* adjacent Nb_W–C_Se complex in free-standing monolayer 2H-WSe₂: r²SCAN+rVV10 (remark: such values missed their lab check) (1+/0) thermodynamic transition level above the valence band edge -0.21 eV, (1+/0) thermodynamic transition level below the conduction band edge 1.91 eV, (+1/0) charge transition level relative to the vacuum level -5.56 eV, (0/1-) thermodynamic transition level above the valence band edge 0.57 eV, (0/1-) thermodynamic transition level below the conduction band edge 1.13 eV, (0/-1) charge transition level relative to the vacuum level -4.77 eV
* α-Al2O3 (R-3c), C on O's site next to N on O's site, in its lowest form at each charge: DFT-HSE06 (remark: not checked against measurements) (0/1-) thermodynamic transition level above the valence band edge 4.23 eV, pressure coefficient of ε(0/-1) − EV 6 meV/GPa, shift per unit pressure of the (0/-1) trap depth measured from the conduction band edge, EC − ET 45 meV/GPa